The (10-10) surface of NbTi2C3 (P-3m1) (13.3 Å film) was studied in HSE06, where its work function equals 4.1 eV.

Within r2SCAN, the (0001) surface of Hf6In2N (P-3m1, no. 164) (5.1 Å thick film) is found to have a work function of 4.3 eV.

Within PBEsol, the (110) surface of Ta2WMo6 (C2/m, no. 12) (8.4 Å thick film) is found to have a work function of 4.1 eV.

Within TM, Sb substituting for Ti in a sheet of HfZrTi2S8 (1 in 6) (remark: doubtful) is found to have a work function of 6.0 eV.

The (001) surface of Au5Zn2Al2 (C2/m, no. 12) (15.5 Å thick film) was studied in r2SCAN, where its work function equals 4.5 eV.

The (010) surface of RhNi3Si2 (Pmc2_1, no. 26) (6.9 Å thick film) was studied in LDA, where its work function equals 4.8 eV.

Within LDA, the (100) surface of Ca2Ni2Ge (C2/c, no. 15) (8.9 Å thick film) is found to have a work function of 3.0 eV.

Within PBEsol, a (001) film of Al5Se8 (about 10 Å thick, with S for the outermost Se) is found to have a work function of 5.6 eV.

Within LDA, the (110) surface of RhCo3 (P4/mmm, no. 123) (5.4 Å thick film) is found to have a work function of 4.9 eV.

The (110) surface of ScInMnSe3 (Cmcm, no. 63) (7.4 Å thick film) was studied in PBEsol (remark: not the ground state), where its work function equals 4.7 eV.

The (10-11) surface of alpha-elemental boron (12.0 Å thick film) was studied in LDA, where its work function equals 4.9 eV. In the lab, B (phase not stated) shows a work function of 4.6 eV (mean of literature values, surface cleanliness less certain).

The (100) surface of ZrPd5Ag2 (I4/mmm) (4.0 Å film) was studied in HSE12, where its work function equals 4.5 eV.